Simulation summary

Crystal & Space group & Case & Method & Remark & Result \\
\hline
rhombohedral BaTiO$_3$ & R3m, No. 160 & Gd$_{\mathrm{Ti}}$, growth conditions chosen to minimise the dopant's formation energy, chemical potentials of -7.72 eV (Gd) and -8.9 eV (Ti) referenced to the elements & r2SCAN with HSE06 band edges & the guest's 4f shell is frozen; not checked against measurements & defect formation energy at the valence band maximum (q = +1) 1.17 eV; defect formation energy at the valence band maximum (q = -1) 2.25 eV; formation energy with the Fermi level at midgap 0.27 eV \\
ordered Ga$_{0.25}$Al$_{0.75}$P & P$\bar{4}$3m, No. 215 & Li$_{\mathrm{Al}}$, atomically ordered alloy, growth limit most favourable to defect formation, lithium and aluminum chemical potentials of -1.19 and -1.38 eV, respectively, measured from the elements & r2SCAN with HSE06 band edges & not checked against measurements & defect formation energy at the valence band maximum (q = +3) 2.67 eV; defect formation energy at the valence band maximum (q = +2) 3.19 eV; defect formation energy at the valence band maximum (q = +1) 3.15 eV; defect formation energy at the valence band maximum (q = -2) 4.31 eV; formation energy with the Fermi level at midgap 2.00 eV \\
cubic BAs & F-43m & Pt on B's site, in the growth that favours it most, with chemical potentials relative to the elements of -1.77 eV for Pt and -0.24 eV for B & r2SCAN with HSE06 band edges & not checked against measurements & defect formation energy at the valence band maximum (q = +2) 4.10 eV; defect formation energy at the valence band maximum (q = +1) 3.71 eV; defect formation energy at the valence band maximum (q = 0) 4.35 eV; defect formation energy at the valence band maximum (q = -1) 5.64 eV; defect formation energy at the valence band maximum (q = -2) 7.98 eV; formation energy with the Fermi level at midgap 4.35 eV \\
ordered Hf$_{0.5}$Zr$_{0.5}$O$_2$ & P2$_1$, No. 4 & Pt$_{\mathrm{Hf}}$, atomically ordered alloy, growth limit most favourable to defect formation, platinum and hafnium chemical potentials of 0 and -9.21 eV, respectively, measured from the elements & r2SCAN with HSE06 band edges & not checked against measurements & defect formation energy at the valence band maximum (q = +2) -0.29 eV; defect formation energy at the valence band maximum (q = 0) 1.48 eV; defect formation energy at the valence band maximum (q = -1) 4.31 eV; defect formation energy at the valence band maximum (q = -2) 7.48 eV; defect formation energy at the valence band maximum (q = -3) 11.67 eV; defect formation energy at the valence band maximum (q = -4) 15.41 eV \\